DFT results

Within LDA, MgCd6Se6Te in R3m is found to have an E_f of -0.57 eV/atom. Within optB88-vdW, Ti3HfCN3 in P4/mmm, no. 123 (remark: doubtful: it includes the strain energy of another functional's geometry) is found to have an E_f of -1.72 eV/atom. Within r²SCAN, BaCaCdAg in Amm2, no. 38 is found to have an E_f of -0.27 eV/atom. Within r²SCAN, LiNbPtHg in F-43m, no. 216 is found to have an E_f of -0.31 eV/atom. MgCd2Bi2 in P-3m1, no. 164 was studied in MACE-MPA-0 (machine-learned potential), where its E_f equals -0.05 eV/atom. Within GGA-PBEsol, NbMo2Si6 in C222, no. 21 is found to have an E_f of -0.60 eV/atom. Zr3TiN4O2 in Cm, no. 8 was studied in HSE, where its E_f equals -2.16 eV/atom. Within GGA-PBEsol, Ga2BiAsO8 in Cmmm, no. 65 is found to have an E_f of -1.39 eV/atom. Within PET-OMat-S (machine-learned potential), InGa4N5 in Imm2, no. 44 is found to have an E_f of -0.38 eV/atom. Within LDA, CdZn4Te4S in I-4 is found to have an E_f of -0.49 eV/atom. Pt5Cu in Cmmm was studied in SCAN+rVV10 (remark: doubtful: it includes the strain energy of another functional's geometry), where its E_f equals -0.12 eV/atom. Within HSE, BaPdGe2 in R-3m, no. 166 (remark: doubtful: it includes the strain energy of another functional's geometry) is found to have an E_f of -0.71 eV/atom. Within LDA, BaSc2O2 in I4/mmm, no. 139 is found to have an E_f of -2.50 eV/atom. Zn3SnS2Se2 in Cmmm, no. 65 was studied in r²SCAN+SOC, where its E_f equals -0.49 eV/atom. Within PET-MAD-S 1.6 (machine-learned potential), In2AlNAs2 in P3m1, no. 156 is found to have an E_f of -0.32 eV/atom. Within r²SCAN, AlGaN2 in Cmmm, no. 65 is found to have an E_f of -1.09 eV/atom. Within SG4, Ag2AsS3 in Imm2, no. 44 is found to have an E_f of -0.03 eV/atom. cobalt digermanide in I4/mcm, no. 140 was studied in mBEEF (remark: doubtful: it includes the strain energy of another functional's geometry), where its E_f equals -0.11 eV/atom. In3AlSb4 in Amm2, no. 38 was studied in r²SCAN, where its E_f equals -0.24 eV/atom. TaW2MoN4 in Amm2, no. 38 was studied in HSE, where its E_f equals -0.41 eV/atom. Within GGA-PBEsol, Cs2InP in Amm2, no. 38 is found to have an E_f of -0.27 eV/atom. Cu6SnSb in Fm-3m, no. 225 was studied in GGA-PBEsol, where its E_f equals 0.06 eV/atom. Li4SnSiS6 in Cm was studied in r²SCAN+SOC, where its E_f equals -1.14 eV/atom. mercury indium selenide in P-42m, no. 111 was studied in GGA-PBEsol, where its E_f equals -0.43 eV/atom.